Calculated properties

| compound | space group | case | method | formation enthalpy [eV] |
|---|---|---|---|---|
| PtNi3Al4 | No. 139 | neutral Al on the Pt site (AlPt), 32-atom supercell, elemental reference states | DFT (PBEsol) | 2.46 |